Simulation summary

Compound	Symmetry	Case	Functional	Remark	Result
amorphous InGaZnO4 of low density (4.75 g/cm³)	-	O atom (bonded to 1 In and 2 Ga; 2.00 Å from the defect) at interstitial H (charge +1; as a hydroxyl; nearest metals In at 2.8 Å, In at 2.8 Å, Ga at 2.8 Å, In at 2.9 Å and Ga at 2.9 Å)	r²SCAN	such values missed their lab check; a learned potential made the glass	¹⁷O NMR quadrupolar coupling parameter C_Q 5.40 MHz; electric-field-gradient (EFG) asymmetry η 0.03
Cu(111) slab with a CH adsorbate layer	-	surface cell area 0.9 nm²	rev-vdW-DF2	the surface itself rearranges	work function at an adsorbate density of 6.7 nm⁻² 4.35 eV; average net Bader charge on each adsorbate at 6.7 nm^-2 -0.64 e; work function at an adsorbate density of 10.0 nm⁻² 4.09 eV; average net Bader charge on each adsorbate at 10.0 nm^-2 -0.55 e
Si(111):F with one F per top Si	-	etch step (*Si)3Si• + HBr(g) → (*Si)3SiBr + H(g) (the dangling bond taking Br from HBr), 1.15 nm² surface cell	HSE06-D3(BJ)//r²SCAN+rVV10 with a ωB97M-V cluster correction	r2SCAN+rVV10 missed its lab check on barriers; semilocal DFT tends to lower or remove radicals' barriers	barrier height measured from the adsorbed state 0.81 eV; ETS relative to the separated reactants 0.51 eV; reverse barrier height referenced to the adsorbed products 0.25 eV; highest overall barrier between any state and a later state, with the desorption step counted 0.81 eV
self-trapped holes (a peroxide at charge +2) in amorphous In-Ga oxide (In:Ga = 3:1)	-	on atoms within a few Å of an O site at the top of the valence band, originally bonded to Ga at 1.90 Å, In at 2.13 Å, In at 2.18 Å	DD-PBE0	a learned potential made the glass; not checked against measurements, and a related check on crystals missed; a single hole may be bound too weakly; one site in one model; includes a lasting rearrangement of the glass	charge-state transition level (2+/1+) under the CBM 1.11 eV; charge-state transition level (2+/1+) referenced to the VBM 1.92 eV
adsorbate-free β-Si3N4(10-10)	-	etch step SOCl2(g) → Cl (on 1 Si) + SOCl (on 1 N), with the surface's N-Si parted (SOCl2 breaking its S-Cl bond), 1.32 nm² surface cell	r²SCAN+rVV10	-	ZPE correction to ΔE_rxn (product relative to separated reactants) 0.05 eV
a-In–Ga–Zn–O with cation ratio In:Ga:Zn = 1:1:4	-	O atom (bonded to 1 In and 3 Zn; 3.10 Å from the defect) at an O vacancy holding two H (charge 0; as two H on metals; the missing O was bonded to 4 Zn; nearest metals Zn at 1.9 Å, Zn at 2.0 Å, Zn at 2.1 Å, Zn at 2.1 Å and Zn at 3.7 Å)	r²SCAN	such values missed their lab check; a learned potential made the glass; includes a lasting rearrangement of the glass	¹⁷O NMR quadrupolar coupling parameter C_Q -2.52 MHz; electric-field-gradient (EFG) asymmetry η 0.72
TiN(001)/a-ZrO2/TiN(001) stack with an interstitial O	-	2.0 Å from the outermost electrode layer at interface 2, areal density 8.6×10¹³ cm⁻²	PBEsol	one site in one model; the defect moves or rebonds away from this site; includes a wider rearrangement of the stack; the oxide holds a little charge at the Fermi level; only its sign was checked against measurements	ΔSBH for electrons (positive = increase in effective work function) -0.01 eV
Ca–Cu pair (neutral atoms, isolated)	-	zero of energy at infinitely separated atoms, lowest electronic state obtained	scalar-relativistic LDA	not checked against measurements	interaction energy ΔE_int at 0.2 Å 10766.9 eV; interaction energy ΔE_int at 0.25 Å 6587.2 eV; interaction energy ΔE_int at 0.3 Å 4226.0 eV; interaction energy ΔE_int at 0.35 Å 2850.5 eV; interaction energy ΔE_int at 0.4 Å 2015.8 eV; interaction energy ΔE_int at 0.45 Å 1473.9 eV
pristine RuAl(110)	-	C atom (in CH3; bonded to 3 H, and to 2 Ru of the surface) of reacted SiHMe3 (split into C2H6Si (on Ru), H (on Ru) and CH3 (on Ru)), surface concentration Γ = 1.00 nm⁻²	r²SCAN+rVV10	other products may be lower	shortest C–H bond 1.09 Å; longest C-H bond distance 1.18 Å; shortest C–Ru bond length to the surface 2.20 Å; longest C–Ru bond length to the surface 2.35 Å; vertical offset Δz from the highest non-H atom of the pre-adsorption surface 2.0 Å
Mo(NH2)F* → Mo(NH2)* + F* on the Mo/N-terminated β-Mo2N(001) surface	-	-	rev-vdW-DF2	this method missed its lab check; the program warned about an electronic state	activation barrier relative to the adsorbed reactant 1.09 eV
gas-phase protolysis Cu(acac)2 + N2H4 → Cu(NH2NH)(acac) + Hacac	-	Hacac: acetylacetone (enol), acac: acetylacetonate	transition-state theory with Eckart tunneling on PBE0-D3(BJ)//ωB97X-D3(BJ)	the same calculation in ωB97M-V missed its lab check on rates	log10 of the bimolecular rate constant in cm³/(molecule·s) at 100 °C (high-pressure limit) -20.8; log10 of the bimolecular rate constant in cm³/(molecule·s) at 200 °C (high-pressure limit) -19.4; log10 of the bimolecular rate constant in cm³/(molecule·s) at 300 °C (high-pressure limit) -18.4; log10 of the bimolecular rate constant in cm³/(molecule·s) at 400 °C (high-pressure limit) -17.7
α-cristobalite SiO2(101) with 4.9 single silanols per nm²	-	reaction O-H* + SiMe3(NC4H8) → O-SiMe3* + pyrrolidine (first ligand exchange), 1.63 nm² cell	HSE06-D3(BJ)//r²SCAN+rVV10	r2SCAN+rVV10 missed its lab check on barriers; a higher saddle may lie on the way; a lower path may exist; includes a rearrangement after desorption	energetic span δE, max(Ej − Ei) with state j after state i, desorption included 0.54 eV
Sc5Re2C7	#65	r2SCAN-optimized geometry with lattice parameters c < a < b	PBEsol	-	vF (Fermi-surface average) 4.70 ×10⁵ m/s
zinc blende Si0.5Ge0.5	-	complex of a F interstitial defect and a Ge vacancy defect, chemically ordered alloy, total spin moment of 2 μ_B in the -1 charge state and 1 μ_B in the -2 charge state	HSE06 + one-dimensional multiphonon theory	the spin is unsure; such values missed their lab check badly, and real capture can be far faster	direct nonradiative multiphonon electron capture cross section at T = 300 K, initial charge state -1 8.2e-17 cm²; direct nonradiative multiphonon electron capture cross section at T = 150 K, initial charge state -1 3.1e-17 cm²; direct nonradiative multiphonon electron capture cross section at T = 450 K, initial charge state -1 1.1e-16 cm²; electron capture coefficient Cn at 300 K by direct multiphonon capture, initial charge state -1 1.7e-09 cm³/s; thermal activation energy of σn near 300 K, electron capture at q = -1 0.03 eV
otherwise bare β2(2×4)-reconstructed GaAs(001) surface	-	reaction Al(CH3)2* → AlCH3* + CH3(g) (desorption of a radical) at a surface As atom at the trench's edge, 2.55 nm² surface cell	RPBE//r²SCAN+rVV10	not checked against measurements; includes a rearrangement of the surface; the surface rearranged as it relaxed	energy of desorption 2.78 eV
interstitial O at the asymmetric Σ51 (1 -4 0)/(-10 -2 7) GB (48.9°) in bcc Mo	-	number 76 of 121 candidate sites, most stable first, ranked by a machine-learned force field, solute areal density 0.81 nm⁻²	r²SCAN + Landauer transport	this method missed its lab check on pure metals' clean boundaries; the solute changed the boundary's structure	ΔγGB (specific resistance change from the clean GB) -0.031 fΩ m²; area-specific resistance 0.988 fΩ m²; mean electron reflectivity seen from the (1 -4 0) grain 55.6 %; mean electron reflectivity seen from the (-10 -2 7) grain 53.4 %; Landauer G/A 0.5519 ×10¹⁵ S/m²